First-principles data

With r²SCAN, we obtain for GaSb [F4̄3m] (under a constant hydrostatic pressure of 8 GPa, in shear on (111) along [11-2], other stresses relaxed, stress and strain counted from the hydrostatic state) (remark: on a k-mesh that may miss the band edges) a calculated E_g at 0% strain in shear of 0.93 eV, a calculated E_g at 1.4% strain in shear of 0.80 eV, a calculated E_g at 3.5% strain in shear of 0.61 eV, a calculated E_g at 7% strain in shear of 0.28 eV, a calculated E_g at 10.5% strain in shear of 0.00 eV and a calculated E_g at 14% strain in shear of 0.00 eV.

Calculations on a surface Zr atom (bonded to 6 O, and to S of the adsorbate; 1.3 Å below the adsorbate-free surface's top heavy atom) beside reacted BuSH (split into C4H9S (on Zr) and H (on O)) on bare monoclinic ZrO2(-111) (coverage 0.75 per nm²) with HSE06 ΔSCF on r²SCAN+rVV10 geometries (remark: its lab check passed, but had no case like this; other products may be lower; less sure for a transition metal in a compound) yield a Zr 3d5/2 core-level shift with respect to the substrate line of -0.25 eV.

With r²SCAN, we obtain for an O atom (bonded to 1 Ga and 2 Zn; to 1 Ga and 3 Zn without the defect; 3.38 Å from the defect) at interstitial H (charge +1; as a hydroxyl; nearest metals Zn at 2.5 Å, Zn at 2.5 Å, Ga at 2.7 Å, Zn at 2.9 Å and Zn at 3.3 Å) in amorphous Ga-Zn oxide (Ga:Zn = 1:5) (remark: such values missed their lab check; a learned potential made the glass) a ¹⁷O QCC (C_Q) of 4.76 MHz and an electric field gradient asymmetry parameter of 0.44.

With r²SCAN+rVV10, we obtain for the reaction Ti-O + H2 → Ti-H + H-O of one molecule with one Ti-O bond in SrTiO₃ in non-crystalline form (at one 1.79 Å bond picked for a low transition state, with the attacked Ti bonded to 5 O, and the leaving O to 1 Ti and 3 Sr at angles of 108°, 119° and 131° to the bond, with the molecule beside it, before it reacts) (remark: a learned potential made the glass; other bonds change too) a net charge on the attacked Ti by Bader partitioning of 2.20 e, a QTAIM charge of the leaving O atom of -1.30 e, a Bader charge of the molecule's attacking hydrogen of -0.04 e and an AIM charge on the hydrogen atom being transferred of 0.01 e.

With HSE06 on r²SCAN geometries, we obtain for interstitial Rh in amorphous GeO₂ (charge 0, mean over cells) (remark: not checked against measurements; a learned potential made the glass) an activation barrier for moving 10 Å from the ground-state site of 1.75 eV.

With r²SCAN+rVV10 on rev-vdW-DF2 geometries, we obtain for an ordered monolayer of the phosphonic acid C10H6F17O3P (R-PO(OH)2 → RPO3H* + ½ H2, R = 1H,1H,2H,2H-perfluorodecyl) on bare RuAl(110) surface (2.66 molecules per nm², 1 per cell) (remark: this kind of calculation missed its lab check; r2SCAN+rVV10's magnetism here may be an artefact; such changes were mostly too negative) an overlayer-induced change in work function ΔW of -0.80 eV.

With r²SCAN with half a core hole, we obtain for an O atom (neighbours Ga at 1.86 Å (which has 4 O), Ga at 1.90 Å (5 O), Ga at 2.04 Å (5 O); 3.81 Å from the defect) at an O vacancy (charge 0; the missing O was bonded to 3 Ga; nearest metals Ga at 1.4 Å, Ga at 1.6 Å, Ga at 2.3 Å, Zn at 3.2 Å and Ga at 3.3 Å) in non-crystalline Ga-Zn oxide of metal composition Ga:Zn = 2:1 (1 eV broadening, energy scale calibrated to ZnO's measured peak) (remark: such values missed their lab check; a learned potential made the glass) a X-ray absorption onset E_onset at the O K edge (0.25 Mb criterion) of 532.48 eV, an O K-edge absorption centroid position in the 528–548 eV window of 539.15 eV, an oxygen K-edge absorption peak energy (1st of 4 peaks) of 535.2 eV, an energy position of oxygen K-edge XANES peak 2 of 4 of 537.0 eV, an O K-edge photoabsorption peak location (no. 3 of 4) of 541.1 eV and a 4th peak energy in O K-XANES (of 4 peaks) of 545.3 eV.

With HISS, we obtain for N on Ge's site next to Sn on Ge's site in diamond-cubic Ge [Fd-3m] (net spin 0 μB at charge +1 and 1 μB at charge 0) (remark: from an extrapolated curve; such barriers missed their lab check, and real ones can be far lower) a classical barrier for electron capture at charge state +1 (configuration-coordinate diagram) of 1.90 eV.

With PBEsol ΔSCF on HSE06+D3(BJ) geometries, we obtain for a Mo atom (bonded to 5 S at 2.37 to 2.39 Å; 2.4 Å from the defect's centre; 2.9 Å into the monolayer MoS2 from the other interface) at an S vacancy (charge -2; spin moment 2 μB; 1.6 Å into the monolayer MoS2 from the interface) in a stack of a-Al₂O₃-coated MoS₂ monolayer (remark: atoms' shifts narrowly missed their lab check; one small model of the interface; the mean of any spin-split line) a Mo 3d XPS shift relative to the mean line of pristine monolayer MoS₂ of -1.52 eV.

With r²SCAN + one-dimensional multiphonon theory with HSE06 coupling, we obtain for Al on Hf's site next to a vacancy of O in monoclinic HfO2 [P21/c] (on the O site with 3 Hf neighbours at a mean 2.08 Å, net spin 0 μB at charge +1 and 1 μB at charge 0) (remark: near or past the s-wave limit, so it only shows fast capture; such values missed their lab check badly, and real capture can be far faster) a σ_n (direct multiphonon, 300 K, q = +1) of 6.6e-14 cm².

With HISS, we obtain for a tantalum dopant on a hafnium site (TaHf) in HfZrO₄ [Pc] (net spin 0 μB at charge -3 and 1 μB at charge -4) (remark: the carrier changes its orbital on the way; such barriers missed their lab check, and real ones can be far lower) a Marcus barrier for electron capture in charge state -3 of 0.13 eV.

Calculations on interstitial Ir in amorphous ZrO₂ (charge 0, mean over cells' lowest sites) with PBEsol on r²SCAN geometries (remark: not checked against measurements; a learned potential made the glass) yield a solution energy relative to bulk Ir of 3.44 eV and a solution energy with a gas-phase Ir atom as reference of -4.93 eV.